DFT results

* Ho4NiRh3 (Pmmm), (112) surface, no spin: r2SCAN work function Φ 3.6 eV
* Mn3Al (I4/mmm), (112) surface: r2SCAN work function Φ 4.6 eV
* ZrMoN2 (110) surface (P4/mmm): r2SCAN work function Φ 2.9 eV
* Ca5Ni3 (201) surface (C2/m), treated as non-magnetic: r2SCAN work function Φ 2.5 eV
* Ba2ScO4 (001) surface (I4/mmm): r2SCAN work function Φ 4.0 eV
* Ti3Nb2Ge3 (11-22) surface (P63/mcm): r2SCAN work function Φ 4.1 eV
* CsCl-type ZrZn (210) surface: r2SCAN work function Φ 3.9 eV
* Mn3Al2Ge (131) surface (Cmmm): r2SCAN work function Φ 4.5 eV
* Nb3Te2 (001) surface (I4/mmm): r²SCAN+rVV10 work function Φ 3.9 eV
* Ho4InS2 (012) surface (Cmcm): r²SCAN+rVV10 work function Φ 3.7 eV
* Zr5CuBi3 (21-30) surface (P63/mcm): r2SCAN work function Φ 3.9 eV
* RhZn7 (110) surface (Fm-3m): r2SCAN work function Φ 4.3 eV
* Mg3InN (111) surface (Pm-3m): r2SCAN work function Φ 4.1 eV
* Mg2Rh3Si (02-21) surface (R-3m): r2SCAN work function Φ 4.5 eV
* Sr2Rh (Fm-3m), (211) surface: r2SCAN work function Φ 2.5 eV
* Hf2Zr6Pd3Ag (106) surface (P4/mmm): r2SCAN work function Φ 3.9 eV
* Ta6AlSb (211) surface (Pm-3): PBEsol work function Φ 4.0 eV
* γ-TiAl (100) surface: r2SCAN work function Φ 4.4 eV
* Hf4NiGa (111) surface (P4/mcc): r2SCAN work function Φ 3.8 eV
* Co3Zn2Ge2 (01-15) surface (R-3m): r2SCAN work function Φ 4.4 eV
* BaMg4Si3 (102) surface (P4/mmm): r2SCAN work function Φ 3.5 eV
* CaIr3B2 (20-21) surface (P6/mmm): r2SCAN work function Φ 4.0 eV
* antiperovskite Fe3SnC (110) surface: r2SCAN work function Φ 4.3 eV
* Zr5Al3N (P63/mcm), (11-22) surface: LDA work function Φ 3.9 eV